Calculations on structurally amorphous Ru₅₀Ti₅₀ (melt-quenched) with PBEsol (remark: a learned potential made the glass) yield a typical Ru–Ru nearest-neighbor distance of 2.70 angstrom, a typical Ru-to-nearest-Ti distance of 2.45 angstrom and a typical Ti–Ti nearest-neighbor distance of 2.83 angstrom.